With the learned potential PET-OMATPES, at its own relaxed structure and not DFT's, we obtain for trigonal Mn2HfMg (space group P3) an equilibrium volume predicted by a machine-learned interatomic potential of 16.98 A^3/atom, a MLIP formation energy (MLIP-relaxed structures) of -0.100 eV atom⁻¹ and a ML-potential decomposition energy (negative if stable, all structures relaxed with the same potential) of 15 meV per atom. With the learned potential PET-MAD, at its own relaxed structure and not DFT's, we obtain for IrZn5 (space group R32) an equilibrium volume predicted by a machine-learned interatomic potential of 13.76 A^3/atom, a MLIP formation energy (MLIP-relaxed structures) of -0.232 eV atom⁻¹ and a ML-potential decomposition energy (negative if stable, all structures relaxed with the same potential) of 23 meV per atom. Calculations on monoclinic NbCuCO5 (space group C2/c) with the learned potential PET-OMATPES, at its own relaxed structure and not DFT's yield an equilibrium volume predicted by a machine-learned interatomic potential of 10.96 A^3/atom, a MLIP formation energy (MLIP-relaxed structures) of -1.713 eV atom⁻¹ and a ML-potential decomposition energy (negative if stable, all structures relaxed with the same potential) of 52 meV per atom. Calculations on trigonal Al21Si16 (space group P-3) with the learned potential PET-MAD, at its own relaxed structure and not DFT's yield an equilibrium volume predicted by a machine-learned interatomic potential of 17.78 A^3/atom, a MLIP formation energy (MLIP-relaxed structures) of 0.076 eV atom⁻¹ and a ML-potential decomposition energy (negative if stable, all structures relaxed with the same potential) of 76 meV per atom.